Computed values

the reaction Ta(CH3)2Cl2* → Ta(CH3)Cl2* + CH3* on Al-terminated Al3Ta(110)
functional: rev-vdW-DF2
r(Ta···C) of the scissile bond in the transition structure: 3.27 Å
ν_imag of the transition state (magnitude, slab frozen): 60 cm^-1
Q_ads^TS (Bader, net): -1.96 e
zero-point energy correction to the forward activation energy: -0.01 eV

reaction TaCp(CO)* → Ta(CO)* + (Cp)* on Si-terminated TaSi2(10-12)
functional: rev-vdW-DF2
remark: the barrier may be too low, as DFT didn't follow the whole path; a much lower path may exist; DFT didn't follow the whole path
r(Ta···C) of the scissile bond in the transition structure: 4.12 Å
ν_imag of the transition state (magnitude, slab frozen): 32 cm^-1
Q_ads^TS (Bader, net): -1.26 e
zero-point energy correction to the forward activation energy: -0.08 eV

Ta(CH3)3Cl* → Ta(CH3)2Cl* + CH3* on the N-terminated ε-TaN(10-11) surface
functional: rev-vdW-DF2
r(Ta···C) of the scissile bond in the transition structure: 3.47 Å
ν_imag of the transition state (magnitude, slab frozen): 131 cm^-1
Q_ads^TS (Bader, net): -0.29 e
zero-point energy correction to the forward activation energy: -0.04 eV